DFT results

crystal; case; functional; remark; log10 r (r in s⁻¹ per free site), from the gas phase at 1 Torr and 400 °C; log10 r (r in s⁻¹ per free site), from the gas phase at 1 Torr and 600 °C; log10 r (r in s⁻¹ per free site), from the gas phase at 1 Torr and 800 °C; log10 r (r in s⁻¹ per free site), from the gas phase at 1 Torr and 1000 °C; log10 k_ads→TS (k in s⁻¹) at 400 °C; log10 k_ads→TS (k in s⁻¹) at 600 °C
H-terminated Si(001)-(2×1); "reaction Si2H6(g) + H* → Si2H5* + H2(g) (exchange with a surface group; the molecule's Si atom gives one of its own H atoms to the leaving group, and takes the surface's) at a surface Si atom, surface cell area 2.36 nm²"; transition-state theory on HSE06-D3(BJ)//r2SCAN+rVV10; not checked against measurements; -9.4; -6.4; -4.4; -3.0; -2.4; 1.4